DFT results

transition-state theory on r2SCAN+rVV10 predicts that the reaction O-H* + Hf(NEtMe)4 → O-Hf(NEtMe)3* + HNEtMe (Hf(NEtMe)4 = tetrakis(ethylmethylamido)hafnium) at a full inhibitor layer of trimethoxy(propyl)silane (bound by Si(nPr)(OMe)3 + H* → SiC5H13O2* + CH4O; 2.8 per nm²), less one molecule per cell, on amorphous SiO2 surface bearing 4.1 OH groups per nm² (cell footprint 1.45 nm², gas pressure set to 10 Pa) (remark: not checked against measurements; crowded by its periodic images; from a constrained structure, not a true saddle; one patch of a glass that a learned potential made; the slab has a lower form; with estimated vibrations) has an Arrhenius activation energy Ea with the adsorbed state as initial state, T = 250 °C of 0.24 eV, a base-10 logarithm of the Arrhenius A factor for reaction from the adsorbed precursor state in s⁻¹ at 250 °C of 8.7 and a base-10 logarithm of the unimolecular rate constant from the adsorbed state in s⁻¹ at 250 °C of 6.4.